Calculated properties

| Formula | Symmetry | Functional | Compression modulus [GPa] |
|---|---|---|---|
| Ba8ZnCd3 | C2/m | PBEsol | 16 |
| Ag1 Pd1 Pt3 | No. 15 | PBEsol | 232 |
| Co3 P4 Ru1 Y2 | No. 21 | PET-OMat-S (machine-learned potential) | 152 |
| Ba1 Ca1 Fe1 | No. 11 | PET-OMat-S (machine-learned potential) | 13 |